Q: What does DFT (r2SCAN) give for a regular Ge-Ge bond with added 2 H near the interface of nitrided GeO$_{2}$ on Ge(001) (Ge side of interface 2, d = 1.1 Å) (remark: one site in one model; one charge is only metastable; the passivant doesn't stay bonded at the defect; its depth differs with its charge; the same calculation in HSE06 missed its lab check)?
A: The defect level (+4/+3) above E$_{V}$ of germanium is -0.38 eV, the defect level (+4/+2) above E$_{V}$ of germanium is -1.38 eV, the defect level (+3/+2) above E$_{V}$ of germanium is -2.38 eV, the defect level (+2/+1) above E$_{V}$ of germanium is 0.30 eV and the defect level (+2/0) above E$_{V}$ of germanium is -0.06 eV.